Relaxed structures from a DFT study of HiPr-amd adsorbed on Al/Cu-terminated η2-CuAl(001) (axes b < c < a)

They can include metastable forms and reference structures, such as a clean host or a free molecule. Learned potentials proposed many of the starting structures, and made any amorphous part.

A slab (Al72C8Cu66H18N2), relaxed in rev-vdW-DF2 with the first 96 atoms held:
166
Lattice="12.7364 0 0 -3.9308 11.6078 0 0 0 30" pbc="T T F"
Al 2.988 1.012 6
Al 9.356 1.012 6
Cu 0.957 2.48 6.026
Cu 7.325 2.48 6.026
Al 1.677 4.881 6
Al 8.045 4.881 6
Cu -0.354 6.35 6.026
Cu 6.015 6.35 6.026
Al 0.367 8.75 6
Al 6.735 8.75 6
Cu -1.664 10.219 6.026
Cu 4.704 10.219 6.026
Al 0.236 0.08 6.053
Al 6.604 0.08 6.053
Al -1.074 3.949 6.053
Al 5.294 3.949 6.053
Al -2.385 7.819 6.053
Al 3.984 7.819 6.053
Cu 3.058 3.192 7.314
Cu 9.426 3.192 7.314
Cu 1.748 7.061 7.314
Cu 8.116 7.061 7.314
Cu 0.438 10.931 7.314
Cu 6.806 10.931 7.314
Cu 5.284 1.789 7.399
Cu 11.652 1.789 7.399
Cu 3.973 5.659 7.399
Cu 10.341 5.659 7.399
Cu 2.663 9.528 7.399
Cu 9.031 9.528 7.399
Al 0.909 2.464 8.638
Al 7.277 2.464 8.638
Al -0.401 6.334 8.638
Al 5.967 6.334 8.638
Al -1.711 10.203 8.638
Al 4.657 10.203 8.638
Al 3.487 1.181 8.86
Al 9.855 1.181 8.86
Al 2.177 5.05 8.86
Al 8.545 5.05 8.86
Al 0.866 8.919 8.86
Al 7.235 8.919 8.86
Al 4.754 3.767 9.083
Al 11.123 3.767 9.083
Al 3.444 7.636 9.083
Al 9.812 7.636 9.083
Al 2.134 11.505 9.083
Al 8.502 11.505 9.083
Cu 1.69 0.572 10.321
Cu 8.059 0.572 10.321
Cu 0.38 4.442 10.321
Cu 6.748 4.442 10.321
Cu -0.93 8.311 10.321
Cu 5.438 8.311 10.321
Cu 2.605 3.039 10.406
Cu 8.974 3.039 10.406
Cu 1.295 6.908 10.406
Cu 7.663 6.908 10.406
Cu -0.015 10.777 10.406
Cu 6.353 10.777 10.406
Al 3.986 1.35 11.72
Al 10.354 1.35 11.72
Al 0.37 2.282 11.668
Al 6.738 2.282 11.668
Cu 4.707 3.75 11.694
Cu 11.075 3.75 11.694
Al 2.676 5.219 11.72
Al 9.044 5.219 11.72
Al -0.941 6.151 11.668
Al 5.427 6.151 11.668
Cu 3.397 7.62 11.694
Cu 9.765 7.62 11.694
Al 1.366 9.088 11.72
Al 7.734 9.088 11.72
Al -2.251 10.02 11.668
Al 4.117 10.02 11.668
Cu 2.086 11.489 11.694
Cu 8.455 11.489 11.694
Cu 1.75 0.593 12.982
Cu 8.119 0.593 12.982
Cu 0.44 4.462 12.982
Cu 6.808 4.462 12.982
Cu -0.87 8.331 12.982
Cu 5.498 8.331 12.982
Cu 2.666 3.059 13.067
Cu 9.034 3.059 13.067
Cu 1.355 6.928 13.067
Cu 7.723 6.928 13.067
Cu 0.045 10.798 13.067
Cu 6.413 10.798 13.067
Al 4.659 3.734 14.305
Al 11.028 3.734 14.305
Al 3.349 7.604 14.305
Al 9.717 7.604 14.305
Al 2.039 11.473 14.305
Al 8.407 11.473 14.305
Al 0.854 2.44 14.544
Al 7.199 2.438 14.527
Al -0.458 6.315 14.547
Al 4.604 10.174 14.544
Al 5.924 6.325 14.568
Al -1.767 10.185 14.551
Al 3.438 1.166 14.756
Al 9.792 1.165 14.779
Al 2.112 5.029 14.774
Al 8.505 5.009 14.768
Al 0.801 8.897 14.779
Al 7.177 8.919 14.762
Cu 11.811 1.839 16.079
Cu 5.426 1.881 16.098
Cu 6.293 4.307 16.138
Cu 4.131 5.66 16.06
Cu 10.503 5.71 16.078
Cu 2.82 9.583 16.068
Cu 9.185 9.57 16.078
Cu 1.222 0.417 16.168
Cu 7.59 0.418 16.162
Cu -0.068 4.277 16.166
Cu 4.975 8.115 16.192
Cu -1.405 8.15 16.178
Al 2.623 7.357 17.044
Al 1.359 11.245 17.11
Al 7.741 11.235 17.148
Al 7.74 2.634 17.243
Al 10.389 3.513 17.169
Al 9.042 7.365 17.176
Cu 3.337 1.135 17.257
Cu 9.707 1.123 17.297
Al 1.406 2.63 17.291
Cu 2.046 4.994 17.311
Cu 8.403 4.997 17.295
Al 0.013 6.462 17.329
Cu 7.073 8.844 17.277
Cu 0.694 8.868 17.297
Al 5.086 10.342 17.296
Al -1.299 10.353 17.329
Al 6.38 6.433 17.441
Al 4.125 3.544 17.486
H 4.323 5.848 18.634
N 5.153 5.99 19.262
H 4.492 7.919 19.271
N 4.839 3.691 19.386
H 6.622 1.585 19.457
H 4.086 1.795 19.457
C 5.375 4.758 19.921
C 4.713 2.405 20.141
C 4.825 7.229 20.071
H 6.88 7.954 20.063
C 5.985 1.584 20.356
H 5.692 0.538 20.544
H 2.8 6.528 20.46
C 6.017 7.898 20.745
H 7.215 5.316 20.795
C 3.643 6.981 21.005
H 5.735 8.932 20.993
C 6.299 4.781 21.094
H 6.595 1.909 21.21
H 2.961 3.141 21.195
C 3.894 2.603 21.418
H 6.578 3.775 21.406
H 3.3 7.941 21.419
H 6.322 7.404 21.676
H 3.632 1.619 21.833
H 3.907 6.326 21.849
H 5.867 5.312 21.954
H 4.446 3.158 22.191

A slab (Al72C8Cu66H18N2), relaxed in rev-vdW-DF2 with the first 96 atoms held:
166
Lattice="12.7364 0 0 -3.9308 11.6078 0 0 0 30" pbc="T T F"
Al 2.988 1.012 6
Al 9.356 1.012 6
Cu 0.957 2.48 6.026
Cu 7.325 2.48 6.026
Al 1.677 4.881 6
Al 8.045 4.881 6
Cu -0.354 6.35 6.026
Cu 6.015 6.35 6.026
Al 0.367 8.75 6
Al 6.735 8.75 6
Cu -1.664 10.219 6.026
Cu 4.704 10.219 6.026
Al 0.236 0.08 6.053
Al 6.604 0.08 6.053
Al -1.074 3.949 6.053
Al 5.294 3.949 6.053
Al -2.385 7.819 6.053
Al 3.984 7.819 6.053
Cu 3.058 3.192 7.314
Cu 9.426 3.192 7.314
Cu 1.748 7.061 7.314
Cu 8.116 7.061 7.314
Cu 0.438 10.931 7.314
Cu 6.806 10.931 7.314
Cu 5.284 1.789 7.399
Cu 11.652 1.789 7.399
Cu 3.973 5.659 7.399
Cu 10.341 5.659 7.399
Cu 2.663 9.528 7.399
Cu 9.031 9.528 7.399
Al 0.909 2.464 8.638
Al 7.277 2.464 8.638
Al -0.401 6.334 8.638
Al 5.967 6.334 8.638
Al -1.711 10.203 8.638
Al 4.657 10.203 8.638
Al 3.487 1.181 8.86
Al 9.855 1.181 8.86
Al 2.177 5.05 8.86
Al 8.545 5.05 8.86
Al 0.866 8.919 8.86
Al 7.235 8.919 8.86
Al 4.754 3.767 9.083
Al 11.123 3.767 9.083
Al 3.444 7.636 9.083
Al 9.812 7.636 9.083
Al 2.134 11.505 9.083
Al 8.502 11.505 9.083
Cu 1.69 0.572 10.321
Cu 8.059 0.572 10.321
Cu 0.38 4.442 10.321
Cu 6.748 4.442 10.321
Cu -0.93 8.311 10.321
Cu 5.438 8.311 10.321
Cu 2.605 3.039 10.406
Cu 8.974 3.039 10.406
Cu 1.295 6.908 10.406
Cu 7.663 6.908 10.406
Cu -0.015 10.777 10.406
Cu 6.353 10.777 10.406
Al 3.986 1.35 11.72
Al 10.354 1.35 11.72
Al 0.37 2.282 11.668
Al 6.738 2.282 11.668
Cu 4.707 3.75 11.694
Cu 11.075 3.75 11.694
Al 2.676 5.219 11.72
Al 9.044 5.219 11.72
Al -0.941 6.151 11.668
Al 5.427 6.151 11.668
Cu 3.397 7.62 11.694
Cu 9.765 7.62 11.694
Al 1.366 9.088 11.72
Al 7.734 9.088 11.72
Al -2.251 10.02 11.668
Al 4.117 10.02 11.668
Cu 2.086 11.489 11.694
Cu 8.455 11.489 11.694
Cu 1.75 0.593 12.982
Cu 8.119 0.593 12.982
Cu 0.44 4.462 12.982
Cu 6.808 4.462 12.982
Cu -0.87 8.331 12.982
Cu 5.498 8.331 12.982
Cu 2.666 3.059 13.067
Cu 9.034 3.059 13.067
Cu 1.355 6.928 13.067
Cu 7.723 6.928 13.067
Cu 0.045 10.798 13.067
Cu 6.413 10.798 13.067
Al 4.659 3.734 14.305
Al 11.028 3.734 14.305
Al 3.349 7.604 14.305
Al 9.717 7.604 14.305
Al 2.039 11.473 14.305
Al 8.407 11.473 14.305
Al 7.224 2.446 14.542
Al 4.594 10.178 14.548
Al 0.876 2.497 14.58
Al -0.468 6.31 14.555
Al 5.902 6.315 14.551
Al -1.698 10.166 14.602
Al 3.486 1.177 14.682
Al 9.796 1.155 14.766
Al 8.484 5.032 14.776
Al 2.103 5.06 14.783
Al 0.815 8.861 14.782
Al 7.172 8.903 14.753
Cu 1.289 0.439 15.966
Cu 11.814 1.809 16.032
Cu 9.172 9.6 16.013
Cu 5.459 1.851 16.069
Cu 4.112 5.712 16.092
Cu 10.493 5.714 16.077
Cu 2.802 9.582 16.085
Cu 7.605 0.403 16.173
Cu -0.091 4.234 16.23
Cu 6.275 4.29 16.18
Cu -1.436 8.195 16.226
Cu 4.96 8.162 16.187
Cu 3.321 1.132 17.144
Al 3.925 3.481 17.124
Al 10.366 3.494 17.131
Al 2.621 7.37 17.14
Al 1.29 11.234 17.106
Al 9.06 7.405 17.16
Cu 9.758 1.118 17.282
Al 7.724 2.596 17.306
Cu 1.978 4.943 17.309
Cu 8.389 5.001 17.293
Al -0.008 6.479 17.317
Al 6.404 6.501 17.312
Cu 0.623 8.91 17.3
Cu 7.108 8.897 17.257
Al 5.187 10.383 17.279
Al 8.029 11.306 17.444
Al 1.215 2.421 17.548
Al -1.576 10.431 17.635
C 0.28 0.025 19.217
H -0.543 1.918 19.154
N 0.442 1.627 19.282
N -2.397 10.916 19.26
H 0.078 9.726 19.912
H 2.662 3.313 20.063
H 0.31 4.252 20.065
H -1.957 8.304 20.1
H 7.727 10.223 20.143
H 11.113 0.292 20.254
H 2.928 1.575 20.336
C 8.075 11.254 20.312
H 0.052 11.438 20.384
C 0.863 2.218 20.608
C -1.889 10.422 20.561
C -0.359 10.448 20.625
C 2.367 2.452 20.683
C 0.084 3.509 20.848
H 9.278 8.903 20.843
H -1.004 3.33 20.853
C -2.365 8.991 20.861
H 8.457 11.304 21.346
H 0.58 1.493 21.387
H -2.256 11.089 21.362
H -0.018 10.161 21.631
H 2.658 2.667 21.723
H 0.36 3.946 21.819
H -2.008 8.655 21.848

A slab (Al72C8Cu66H18N2), relaxed in rev-vdW-DF2 with the first 96 atoms held:
166
Lattice="12.7364 0 0 -3.9308 11.6078 0 0 0 30" pbc="T T F"
Al 2.988 1.012 6
Al 9.356 1.012 6
Cu 0.957 2.48 6.026
Cu 7.325 2.48 6.026
Al 1.677 4.881 6
Al 8.045 4.881 6
Cu -0.354 6.35 6.026
Cu 6.015 6.35 6.026
Al 0.367 8.75 6
Al 6.735 8.75 6
Cu -1.664 10.219 6.026
Cu 4.704 10.219 6.026
Al 0.236 0.08 6.053
Al 6.604 0.08 6.053
Al -1.074 3.949 6.053
Al 5.294 3.949 6.053
Al -2.385 7.819 6.053
Al 3.984 7.819 6.053
Cu 3.058 3.192 7.314
Cu 9.426 3.192 7.314
Cu 1.748 7.061 7.314
Cu 8.116 7.061 7.314
Cu 0.438 10.931 7.314
Cu 6.806 10.931 7.314
Cu 5.284 1.789 7.399
Cu 11.652 1.789 7.399
Cu 3.973 5.659 7.399
Cu 10.341 5.659 7.399
Cu 2.663 9.528 7.399
Cu 9.031 9.528 7.399
Al 0.909 2.464 8.638
Al 7.277 2.464 8.638
Al -0.401 6.334 8.638
Al 5.967 6.334 8.638
Al -1.711 10.203 8.638
Al 4.657 10.203 8.638
Al 3.487 1.181 8.86
Al 9.855 1.181 8.86
Al 2.177 5.05 8.86
Al 8.545 5.05 8.86
Al 0.866 8.919 8.86
Al 7.235 8.919 8.86
Al 4.754 3.767 9.083
Al 11.123 3.767 9.083
Al 3.444 7.636 9.083
Al 9.812 7.636 9.083
Al 2.134 11.505 9.083
Al 8.502 11.505 9.083
Cu 1.69 0.572 10.321
Cu 8.059 0.572 10.321
Cu 0.38 4.442 10.321
Cu 6.748 4.442 10.321
Cu -0.93 8.311 10.321
Cu 5.438 8.311 10.321
Cu 2.605 3.039 10.406
Cu 8.974 3.039 10.406
Cu 1.295 6.908 10.406
Cu 7.663 6.908 10.406
Cu -0.015 10.777 10.406
Cu 6.353 10.777 10.406
Al 3.986 1.35 11.72
Al 10.354 1.35 11.72
Al 0.37 2.282 11.668
Al 6.738 2.282 11.668
Cu 4.707 3.75 11.694
Cu 11.075 3.75 11.694
Al 2.676 5.219 11.72
Al 9.044 5.219 11.72
Al -0.941 6.151 11.668
Al 5.427 6.151 11.668
Cu 3.397 7.62 11.694
Cu 9.765 7.62 11.694
Al 1.366 9.088 11.72
Al 7.734 9.088 11.72
Al -2.251 10.02 11.668
Al 4.117 10.02 11.668
Cu 2.086 11.489 11.694
Cu 8.455 11.489 11.694
Cu 1.75 0.593 12.982
Cu 8.119 0.593 12.982
Cu 0.44 4.462 12.982
Cu 6.808 4.462 12.982
Cu -0.87 8.331 12.982
Cu 5.498 8.331 12.982
Cu 2.666 3.059 13.067
Cu 9.034 3.059 13.067
Cu 1.355 6.928 13.067
Cu 7.723 6.928 13.067
Cu 0.045 10.798 13.067
Cu 6.413 10.798 13.067
Al 4.659 3.734 14.305
Al 11.028 3.734 14.305
Al 3.349 7.604 14.305
Al 9.717 7.604 14.305
Al 2.039 11.473 14.305
Al 8.407 11.473 14.305
Al 5.898 6.297 14.528
Al -1.768 10.182 14.548
Al 4.571 10.19 14.522
Al 0.85 2.443 14.552
Al 7.27 2.454 14.619
Al -0.456 6.312 14.551
Al 8.49 5.061 14.737
Al 9.801 1.121 14.782
Al 3.422 1.161 14.785
Al 2.11 5.026 14.782
Al 0.805 8.899 14.768
Al 7.167 8.896 14.776
Cu 5.435 1.844 16.091
Cu 11.792 1.845 16.08
Cu 4.124 5.703 16.073
Cu 10.496 5.702 16.073
Cu 2.815 9.582 16.078
Cu 9.18 9.578 16.072
Cu 1.21 0.413 16.167
Cu 7.556 0.446 16.247
Cu 6.28 4.241 16.204
Cu -0.104 4.275 16.179
Cu -1.404 8.146 16.163
Cu 4.964 8.151 16.154
Al 3.964 3.496 17.137
Al 10.296 3.486 17.149
Al 2.659 7.362 17.128
Al 1.31 11.233 17.087
Cu 8.376 4.984 17.221
Al 6.4 6.485 17.247
Al 9.056 7.37 17.152
Al 5.13 10.362 17.22
Al 7.749 11.258 17.168
Cu 3.3 1.123 17.305
Cu 9.675 1.136 17.304
Al 1.307 2.601 17.334
Cu 2.004 4.989 17.302
Al 0 6.465 17.332
Cu 0.693 8.852 17.282
Cu 7.086 8.863 17.295
Al -1.317 10.336 17.327
Al 7.584 2.571 17.664
H 7.37 0.205 19.103
H 7.655 4.576 19.261
H 3.546 9.339 19.435
N 7.119 2.639 19.622
H 5.214 4.581 19.619
H 1.106 9.895 19.854
N 6.954 0.359 20.034
C 7.25 4.029 20.143
C 6.845 1.638 20.445
C 5.93 4.74 20.441
H 6.118 5.825 20.511
C 3.764 9.67 20.464
H 4.813 9.997 20.513
C 1.353 10.301 20.849
H 9.25 3.674 20.9
C 2.806 10.78 20.885
H 3.637 8.798 21.122
H 0.642 11.113 21.061
C 8.334 4.198 21.21
H 8.574 5.268 21.304
H 5.441 4.432 21.376
H 1.201 9.5 21.588
C 6.405 1.825 21.874
H 3.061 11.068 21.916
H 5.518 1.212 22.077
H 6.158 2.861 22.092
H 8.045 3.835 22.206
H 7.198 1.505 22.567

A slab (Al72C8Cu66H18N2), relaxed in rev-vdW-DF2 with the first 96 atoms held:
166
Lattice="12.7364 0 0 -3.9308 11.6078 0 0 0 30" pbc="T T F"
Al 2.988 1.012 6
Al 9.356 1.012 6
Cu 0.957 2.48 6.026
Cu 7.325 2.48 6.026
Al 1.677 4.881 6
Al 8.045 4.881 6
Cu -0.354 6.35 6.026
Cu 6.015 6.35 6.026
Al 0.367 8.75 6
Al 6.735 8.75 6
Cu -1.664 10.219 6.026
Cu 4.704 10.219 6.026
Al 0.236 0.08 6.053
Al 6.604 0.08 6.053
Al -1.074 3.949 6.053
Al 5.294 3.949 6.053
Al -2.385 7.819 6.053
Al 3.984 7.819 6.053
Cu 3.058 3.192 7.314
Cu 9.426 3.192 7.314
Cu 1.748 7.061 7.314
Cu 8.116 7.061 7.314
Cu 0.438 10.931 7.314
Cu 6.806 10.931 7.314
Cu 5.284 1.789 7.399
Cu 11.652 1.789 7.399
Cu 3.973 5.659 7.399
Cu 10.341 5.659 7.399
Cu 2.663 9.528 7.399
Cu 9.031 9.528 7.399
Al 0.909 2.464 8.638
Al 7.277 2.464 8.638
Al -0.401 6.334 8.638
Al 5.967 6.334 8.638
Al -1.711 10.203 8.638
Al 4.657 10.203 8.638
Al 3.487 1.181 8.86
Al 9.855 1.181 8.86
Al 2.177 5.05 8.86
Al 8.545 5.05 8.86
Al 0.866 8.919 8.86
Al 7.235 8.919 8.86
Al 4.754 3.767 9.083
Al 11.123 3.767 9.083
Al 3.444 7.636 9.083
Al 9.812 7.636 9.083
Al 2.134 11.505 9.083
Al 8.502 11.505 9.083
Cu 1.69 0.572 10.321
Cu 8.059 0.572 10.321
Cu 0.38 4.442 10.321
Cu 6.748 4.442 10.321
Cu -0.93 8.311 10.321
Cu 5.438 8.311 10.321
Cu 2.605 3.039 10.406
Cu 8.974 3.039 10.406
Cu 1.295 6.908 10.406
Cu 7.663 6.908 10.406
Cu -0.015 10.777 10.406
Cu 6.353 10.777 10.406
Al 3.986 1.35 11.72
Al 10.354 1.35 11.72
Al 0.37 2.282 11.668
Al 6.738 2.282 11.668
Cu 4.707 3.75 11.694
Cu 11.075 3.75 11.694
Al 2.676 5.219 11.72
Al 9.044 5.219 11.72
Al -0.941 6.151 11.668
Al 5.427 6.151 11.668
Cu 3.397 7.62 11.694
Cu 9.765 7.62 11.694
Al 1.366 9.088 11.72
Al 7.734 9.088 11.72
Al -2.251 10.02 11.668
Al 4.117 10.02 11.668
Cu 2.086 11.489 11.694
Cu 8.455 11.489 11.694
Cu 1.75 0.593 12.982
Cu 8.119 0.593 12.982
Cu 0.44 4.462 12.982
Cu 6.808 4.462 12.982
Cu -0.87 8.331 12.982
Cu 5.498 8.331 12.982
Cu 2.666 3.059 13.067
Cu 9.034 3.059 13.067
Cu 1.355 6.928 13.067
Cu 7.723 6.928 13.067
Cu 0.045 10.798 13.067
Cu 6.413 10.798 13.067
Al 4.659 3.734 14.305
Al 11.028 3.734 14.305
Al 3.349 7.604 14.305
Al 9.717 7.604 14.305
Al 2.039 11.473 14.305
Al 8.407 11.473 14.305
Al 0.838 2.444 14.54
Al -0.48 6.303 14.526
Al 5.908 6.313 14.543
Al 4.599 10.184 14.546
Al 7.229 2.446 14.552
Al -1.718 10.195 14.587
Al 3.447 1.2 14.748
Al 7.186 8.905 14.701
Al 9.813 1.16 14.777
Al 2.116 5.032 14.778
Al 8.499 5.037 14.781
Al 0.839 8.87 14.755
Cu 9.162 9.582 15.965
Cu 1.272 0.405 16.066
Cu 5.456 1.834 16.084
Cu 11.845 1.771 16.121
Cu 4.132 5.706 16.079
Cu 10.492 5.773 16.125
Cu -1.378 8.181 16.102
Cu 2.816 9.595 16.079
Cu 7.616 0.415 16.182
Cu -0.082 4.277 16.16
Cu 6.308 4.295 16.185
Cu 4.965 8.152 16.16
Al 3.993 3.486 17.145
Al 10.398 3.508 17.12
Al 0.043 6.502 17.248
Al 2.68 7.393 17.155
Cu 7.109 8.889 17.158
Al 1.321 11.229 17.166
Cu 3.319 1.086 17.259
Cu 9.784 1.096 17.297
Al 1.333 2.569 17.305
Al 7.769 2.624 17.3
Cu 2.023 4.988 17.294
Cu 8.446 5.059 17.311
Al 6.508 6.533 17.253
Cu 0.674 8.891 17.266
Al 5.194 10.371 17.264
Al 9.263 7.577 17.503
Al -1.539 10.265 17.544
Al 8.082 11.221 17.604
C -2.666 10.015 19.275
N 8.937 10.903 19.266
N 9.492 8.436 19.359
H -1.689 6.054 19.543
H 8.498 8.672 19.503
H 10.673 0.972 19.788
H -0.525 1.871 19.838
H 8.584 5.888 20.017
H -0.74 7.487 20.028
C -1.564 6.824 20.324
H -0.81 9.584 20.336
H -1.306 11.28 20.334
C 11.601 1.123 20.369
C -1.682 10.247 20.421
C 9.866 7.577 20.538
C 8.437 11.424 20.556
H 6.711 10.102 20.691
C 8.728 6.603 20.844
H 7.774 7.128 21.009
H 0.497 0.062 21.196
H 11.314 1.539 21.347
H -1.272 6.31 21.253
C 7.568 10.409 21.314
H -2.753 8.242 21.409
H -2.095 10.134 21.438
H 8.137 9.51 21.591
H 8.964 6.028 21.752
H 7.175 10.846 22.246
